DFT results

[transition-state theory on optB88-vdW//r2SCAN+rVV10 (no better than guessing on published processes)] (100)-oriented Si substrate (2×1, every dimer atom bonded to one Cl) relative to an amorphous SiO2 substrate (4.1 OH/nm²), initial uptake of SiCl4 with no inhibitor, p_precursor = 10 Pa (remark: r2SCAN+rVV10 missed its lab check on sticking probabilities; first steps on ideal surfaces, not a film's selectivity; one patch of a glass that a learned potential made; the limits are for a further step that takes 1 s or no time; the reference surface relaxed to a lower form; the slab has a lower form; this approach missed its lab check on selectivity): lower bound of the common logarithm of the Cl-terminated Si to SiO2 uptake-rate ratio at T = 400 °C = -21.2, lower bound of the common logarithm of the Cl-terminated Si to SiO2 uptake-rate ratio at T = 500 °C = -20.0, lower bound of the common logarithm of the Cl-terminated Si to SiO2 uptake-rate ratio at T = 600 °C = -19.1, upper-bound log10 relative uptake rate on Cl-passivated Si with respect to SiO2 at 400 °C = -19.5, upper-bound log10 relative uptake rate on Cl-passivated Si with respect to SiO2 at 500 °C = -16.9, upper-bound log10 relative uptake rate on Cl-passivated Si with respect to SiO2 at 600 °C = -14.8